Calculations on CH₃CHCH(a) → CH₃CCH(a) + H(a) on RuAl(110)-Al/Ru with RPBE//rev-vdW-DF2 (remark: not checked against measurements) yield a reaction energy relative to isolated adsorbed species, without coadsorbate interactions of -0.58 eV.

With rev-vdW-DF2//r2SCAN+rVV10, we obtain for the reaction HBr(g) → Br(surface) + 1/2 H2(g) on ZrN (100) surface, bare before adsorption, with 14.3 × 10¹⁴ Br atoms/cm² adsorbed (cell area 0.84 nm²) (remark: not checked against measurements; a rebuilt layer, which a real surface needn't reach; its electronic state is in doubt) a mean reaction energy between zero coverage and this coverage of -1.25 eV.

Calculations on the reaction Si2H6* → SiH3SiH2* + H* on Co/Si-terminated CoSi(100) precovered with 0.6 iPr-dad per nm² (1.56 nm² cell, iPr-dad: 1,4-diisopropyl-1,4-diazabutadiene) with harmonic transition-state theory on rev-vdW-DF2 (remark: this method missed its lab check on clean surfaces' barriers) yield a log10(k_rev/s⁻¹) at 300 °C, per site at unit coverages of 5.1 and a log10 of the unblocked reaction probability per gas-surface encounter at 300 °C (no blocking by the layer) of 0.0.

With ωB97X-D3(BJ), we obtain for the pre-reaction complex of the gas-phase protolysis MoI₄ + H₂O₂ → Mo(OOH)I₃ + HI (triplet multiplicity) a d(Mo–I) for the bond broken by the reaction of 2.58 Å, a Mayer bond order of the reaction's scissile Mo–I bond of 1.13, a d(H–O) for the bond broken by the reaction of 0.98 Å, a Mayer bond order of the reaction's scissile H–O bond of 0.93, a Mo-O internuclear distance for the bond formed in going from reactants to products of 2.33 Å and a Mayer bond order of the new Mo–O bond made by the reaction of 0.30.